Calculated properties

PhSH adsorbed on diamond(100)-(2×1), with one H on each dimer atom (associative (non-dissociative) adsorption at 0.99 nm⁻²) was studied in r2SCAN+rVV10, where its shortest nonbonded distance from adsorbate S to surface H equals 2.88 Å.